Simulation summary

Within r2SCAN, Nb3O4N2 (P42/n) is found to have a formation energy of -2.17 eV/atom.

Within r²SCAN+rVV10, aluminum antimonate (P-421m) is found to have a formation energy of -2.38 eV/atom.

CaTiTeO6 (P21/c) was studied in r2SCAN, where its formation energy equals -2.40 eV/atom.

Rh3In2Al (Cmmm) was studied in r²SCAN+rVV10, where its formation energy equals -0.69 eV/atom.

Within HSE06, Cu2In2O5 (Pna21) is found to have a formation energy of -1.22 eV/atom.

ordered Ca2Ge0.5Si0.5O4 (P21/m) was studied in r²SCAN+rVV10, where its formation energy equals -3.11 eV/atom.

Within r2SCAN, Li3Hf7Ir7Cu3Ga3Sb4 (R3) is found to have a formation energy of -0.69 eV/atom.

LiTaWO6 (R3) was studied in r2SCAN, where its formation energy equals -2.66 eV/atom.

Within r2SCAN, ordered Ba0.5Ca0.5Al2Si2O8 (P-1) is found to have a formation energy of -3.24 eV/atom.

Ba5Sr2Cu2Bi (Cmc21) was studied in r²SCAN+rVV10, where its formation energy equals -0.25 eV/atom.

Within r2SCAN, ScSn2 (P6222) is found to have a formation energy of -0.40 eV/atom.

Zn6Ga10Ge9N26 (P3) was studied in r2SCAN, where its formation energy equals -0.41 eV/atom.

Within r2SCAN, sodium tetratitanate (P-3c1) is found to have a formation energy of -3.08 eV/atom.

BeCoAlO4 (Pnma) was studied in r2SCAN, where its formation energy equals -2.52 eV/atom.

RbNbB2O6 (Cmc21) was studied in r2SCAN, where its formation energy equals -2.62 eV/atom.

Ti3WGe4Sb4 (P4/nmm) was studied in r2SCAN, where its formation energy equals -0.27 eV/atom.

Within r2SCAN, NbRe2C2 (R-3m) is found to have a formation energy of -0.15 eV/atom.

NiHf(BO3)2 (C2/c) was studied in r²SCAN+U, where its formation energy equals -2.73 eV/atom.

Within r²SCAN+rVV10, BaB3 (P4/mmm) (no spin) is found to have a formation energy of -0.37 eV/atom.

When BN (phase not stated) is measured, the formation enthalpy is -250.5 kJ/mol, or -1.298 eV/atom (298 K). Within HSE06, BN (R3m) is found to have a formation energy of -1.28 eV/atom.

Within r²SCAN+D4, RhMoTe4 (C2/m) is found to have a formation energy of -0.34 eV/atom.

Ca5LaGe3 (P3m1) was studied in PBEsol, where its formation energy equals -0.59 eV/atom.

ThPd2 (I4/mmm) was studied in r2SCAN, where its formation energy equals -0.91 eV/atom.

Within r2SCAN, K3Ca12Bi4Se3Br9 (Pm-3n) is found to have a formation energy of -1.81 eV/atom.

Within r2SCAN, Ca2NiCu2 (Immm) is found to have a formation energy of -0.09 eV/atom.

Pb2InTe2I (Cmcm) was studied in r²SCAN+rVV10, where its formation energy equals -0.46 eV/atom.

Within LDA, HfAuIn (F-43m) is found to have a formation energy of -0.48 eV/atom.

TiMoC2 (P63/mmc) was studied in r2SCAN, where its formation energy equals -0.63 eV/atom.

NaNi3O6 (C2/m) was studied in r²SCAN+U+rVV10, where its formation energy equals -1.01 eV/atom.

Within r²SCAN+rVV10, Pb2ZrTiO8 (P2/c) is found to have a formation energy of -2.29 eV/atom.

Mg4InPTe4 (Cmc21) was studied in HSE06, where its formation energy equals -0.87 eV/atom.

Within HSE06, BeAl2SiN4 (Pc) is found to have a formation energy of -1.39 eV/atom.